Relaxed structures from a DFT study of S on O's site next to Si on Hf's site in HfO2 (P21/c); on the O site with 4 Hf at a mean 2.20 Å

They can include metastable forms, forms that only their symmetry keeps from distorting, and reference structures, such as a clean host or a free molecule. Many lattices were held, and may come from another functional. Learned potentials proposed many of the starting structures, and made any amorphous part.

A supercell with the defect (47 Hf, 95 O, 1 S and 1 Si atoms, charge +1, net moment 1 μB), relaxed in HSE06:
144
Lattice="-4.2489 10.3633 -5.2169 4.2489 10.3633 5.2169 11.0918 -5.1816 -5.2374" pbc="T T T"
Si 8.175 5.733 -8.582
O 6.56 6.442 -8.106
O 6.625 9.012 -7.72
O 6.509 3.687 -7.601
O 8.487 0.878 -7.053
O 3.422 6.113 -7.076
O 8.619 6.13 -7.014
O 8.49 11.254 -7.048
Hf 5.076 10.15 -6.76
Hf 5.099 4.916 -6.75
Hf 7.306 2.35 -6.29
Hf 2.199 7.559 -6.309
Hf 7.313 7.608 -6.297
O 9.01 -1.704 -6.026
O 3.889 3.498 -5.989
O 9.023 3.474 -6.022
O -1.177 8.637 -6.029
O 3.897 8.663 -6.013
O 9.018 8.688 -6.014
O 10.69 -3.826 -5.58
O 10.853 1.248 -5.351
O 5.759 6.454 -5.421
O 5.749 11.626 -5.354
O 10.884 11.714 -5.375
O 5.74 1.252 -5.336
O 0.608 6.465 -5.324
O 10.859 6.452 -5.34
O 0.613 11.632 -5.326
O 6.208 3.93 -5.06
O 1.099 9.124 -5.098
O 6.218 9.107 -5.121
S -3.802 9.633 -4.873
O 8.058 1.707 -4.402
O 2.944 6.877 -4.437
O 8.053 6.9 -4.442
O 2.937 12.088 -4.423
O 8.033 12.084 -4.429
O -2.258 12.087 -4.322
Hf 9.795 -2.406 -4.167
Hf 4.645 7.987 -4.152
Hf 4.664 13.173 -4.154
Hf 4.651 2.807 -4.126
Hf 9.758 2.797 -4.139
Hf -0.478 8.024 -4.138
Hf 9.756 8.016 -4.141
Hf -0.445 13.184 -4.111
Hf 9.703 13.155 -4.064
Hf 6.88 0.2 -3.695
Hf 11.984 0.212 -3.71
Hf 1.751 5.402 -3.698
Hf 6.881 5.4 -3.705
Hf 11.93 5.427 -3.747
Hf 1.768 10.593 -3.702
Hf 6.856 10.577 -3.702
Hf 11.992 10.6 -3.72
Hf 6.875 15.78 -3.703
O 8.592 -0.899 -3.421
O 3.448 4.279 -3.384
O 8.593 4.309 -3.417
O 3.471 9.487 -3.421
O 8.565 9.481 -3.407
O 3.492 14.677 -3.422
O 8.546 14.657 -3.394
O -1.674 9.67 -3.34
O 5.304 6.505 -2.759
O 10.404 11.617 -2.761
O 5.309 1.328 -2.725
O 10.433 1.334 -2.736
O 0.188 6.526 -2.733
O 10.372 6.527 -2.744
O 0.21 11.711 -2.713
O 5.304 11.696 -2.743
O 5.311 16.878 -2.72
O 5.784 -1.336 -2.503
O 0.662 3.83 -2.495
O 5.773 3.843 -2.481
O 10.905 3.855 -2.516
O 0.646 9.023 -2.502
O 5.78 9.025 -2.514
O 10.901 9.025 -2.517
O 0.675 14.217 -2.505
O 5.795 14.213 -2.505
O 12.66 6.083 -1.894
O 2.504 0.881 -1.815
O 7.612 0.867 -1.816
O 2.492 6.035 -1.816
O 7.609 6.049 -1.814
O 2.492 11.224 -1.802
O 7.624 11.255 -1.833
O 2.517 16.402 -1.823
Hf 4.227 -0.202 -1.536
Hf 4.205 4.945 -1.53
Hf -0.901 4.964 -1.527
Hf 9.333 4.971 -1.537
Hf -0.809 10.118 -1.457
Hf 4.215 10.143 -1.538
Hf 9.328 10.149 -1.54
Hf 4.249 15.328 -1.537
Hf -0.886 15.362 -1.527
Hf 1.384 17.884 -1.162
Hf 1.314 2.364 -1.117
Hf 6.444 2.373 -1.091
Hf 11.572 2.393 -1.101
Hf 1.332 7.531 -1.09
Hf 6.44 7.555 -1.104
Hf 11.529 7.584 -1.091
Hf 6.443 12.737 -1.096
Hf 1.34 12.755 -1.091
O 3.019 3.444 -0.757
O 8.157 3.463 -0.812
O 13.335 3.474 -0.811
O 3.049 8.618 -0.832
O 8.147 8.647 -0.804
O 3.052 13.831 -0.826
O 4.881 11.626 -0.151
O 4.876 6.433 -0.14
O 9.987 6.447 -0.12
O 0.242 3.914 0.12
O 5.34 3.918 0.115
O 10.477 3.934 0.093
O 0.251 9.094 0.116
O 5.347 9.107 0.096
O 10.46 9.103 0.101
O 0.233 14.331 0.106
O 5.351 14.304 0.101
O 2.075 6.879 0.787
O 7.175 6.905 0.795
O 12.327 6.878 0.762
O 2.06 12.107 0.792
O 7.191 12.066 0.777
O 2.052 17.334 0.803
Hf 3.79 7.972 1.051
Hf 8.891 7.989 1.074
Hf 3.783 13.18 1.055
Hf 6.02 5.383 1.493
Hf 6.017 10.575 1.496
O 2.569 9.503 1.715
O 2.606 4.303 1.832
O 7.718 9.482 1.812
O 2.621 14.695 1.79
O 4.459 11.69 2.414
O 4.461 6.492 2.46
O 4.878 8.998 2.697
Hf 3.244 10.206 3.524
